[N12] Al7P2AsSb4 (#160), tin substituting for antimony (site 1 of 4), 1 in every 16 substituted (remark: doubtful: the moment doesn't fit the electron count, so bands are partly filled on this k-mesh): net μ_spin per cell = 0.556 μ_B, largest single-site spin moment (m_max) = 0.098 μ_B
[r2SCAN+D3(BJ)-ATM] Zr4Zn2O (#2): mean density of states in a window of roughly ±0.4 eV centred on E_F = 0.730 states/eV per atom
[DFT (PBEsol)] HfTiMo2N4 (#12): ΔE_f = -1.1 eV per atom
[r2SCAN meta-GGA] La2Rh4NiAs3 (#21), lead substituting for arsenic (4-fold site), 1 in every 9 substituted: lattice parameter a = 5.982 Å, unit-cell edge length b = 5.969 Å, lattice constant c = 10.32 Å, average distance from the dopant site to its 4 nearest neighbors = 2.672 Å, atomic volume change ΔΩ/Ω_0 = 1.827 %
[MACE-MPA-0+D3(BJ) (machine-learned potential)] Pb2TiSnO6 (#107) (remark: doubtful: the cell and its end members may not have kept one structure): mixing energy relative to PbTiO3 and PbSnO3 in the P4mm structure = 5.236 meV atom⁻¹
[rev-vdW-DF2] ordered In0.5Ga0.5S (#8), 2D sheet, number of layers: 3 (remark: doubtful): E_vac − E_CBM = 4.2 eV
[HSE06 hybrid DFT] AuTlS2 (#127), (100) surface, 3.7 Å thick: surface energy = 0.2 J m⁻²
[GAM] La3Pd2Ag (#167), neutral lanthanum vacancy, 24-atom cell, chemical potentials of the pure elements (remark: doubtful: it includes the strain energy of another functional's geometry): E_f = 1.5 eV
[rev-vdW-DF2] KLi6IrO6 (#166), neutral interstitial oxygen, calculated in a cell of 28 atoms: mean density of states in a window of roughly ±0.4 eV centred on E_F = 0.300 states/eV per atom, spin polarization around the Fermi energy = -58.62 %, net μ_spin per cell = 4.01 μ_B, largest single-site spin moment (m_max) = 1.237 μ_B
[r2SCAN+D3(BJ)] La2Ir (#164), neutral interstitial hydrogen, 27-atom simulation cell, La-rich chemical potentials: E_f = -0.8 eV
[DFT (PBEsol)] AgBGeO4 (I-4): lowest zone-centre optic mode frequency (negative when imaginary) = 97.04 cm-1
[r2SCAN meta-GGA] Ta4Mo3 (#166), neutral tantalum-on-molybdenum antisite defect (next to 1 Mo and 7 Ta), calculated in a cell of 28 atoms: average outward breathing displacement of the defect's nearest neighbours = 0.036 Å, max. displacement of host atoms = 0.045 Å